Calculated properties

| formula | case | theory | remark | result |
|---|---|---|---|---|
| (101)-oriented alpha-cristobalite SiO2 with 4.9 Q3 Si-OH surface sites per nm² | band of the Si-O stretch of O bonded to Ga and Si (one mode per cell) at the reacting site after the step O-H* + GaMe3 → O-GaMe2* + CH4, 1.6 nm² cell | GGA-PBEsol | such values missed their lab check in r2SCAN+rVV10; the product may have lower forms | harmonic vibrational wavenumber ν̃ 986 1/cm |
| 4H-SiC | (B_Si–C_i) defect complex, 4H polytype, charge 0, Cs symmetry, local vibrational mode: the highest of 5, shared by the defect's B and C | HSE06 at r2SCAN's lattice | - | ω_harm 1402 1/cm |
| tetragonal rutile SnO2 | C_O, charge +2, C1 symmetry, local vibrational mode: the 3rd highest of 3, mainly a stretch of Sn-C | RPBE at r2SCAN's lattice | its lab check passed, but had no case like this; may lie within the host's longitudinal optical band | ω_harm 769 1/cm |
| H/Si(001)-(2×1) | band of the rock of GeH2 bonded to two Si (one mode per cell) at the reacting site before the step H* + H* → H2(g) (with one atom from each of two neighbouring top atoms that aren't dimerised (GeH-H and GeH-H); each site atom also has an outer H), 2.4 nm² cell | r2SCAN+rVV10 | less sure, as it couples to atoms that were held | harmonic vibrational wavenumber ν̃ 384 1/cm; harmonic frequency with H replaced by D 277 1/cm |